Computed values

Q: What does r2SCAN ΔSCF on r2SCAN+rVV10 geometries give for a surface W atom (bonded to 10 W, and to O, C and Mo of the adsorbate; 0.1 Å above the adsorbate-free surface's top heavy atom) beside the adsorbed product of the step Mo(CO)6 → Mo(CO)5* + CO* on pristine W(110) (surface concentration Γ = 0.88 nm⁻²) (remark: its lab check passed, but had no case like this; the product may have lower forms)?
A: The W 4f7/2 core-electron binding energy (CEBE) from E_F on a scale anchored to one measured line is 31.43 eV, the E_B(W 4f7/2) − E_B(substrate W 4f7/2) is 0.04 eV, the initial-state W 4f7/2 chemical shift referenced to the substrate signal is 0.17 eV and the W 4f7/2 XPS shift due to final-state effects, measured from the substrate's own peak is -0.13 eV.